compound  symmetry  method  result
monoclinic C7H6N2O8  C2, No. 5  r²SCAN+rVV10  energy above hull (E_hull) 425 meV atom⁻¹; cohesion energy 4.84 eV per atom; calculated density 1.88 g/cm3
rhombohedral IrRh2La6N  R3, No. 146  r²SCAN  density of states at the Fermi level with spin-orbit coupling 0.37 per eV per atom; spin-orbit-corrected cohesive energy E_coh 5.24 eV per atom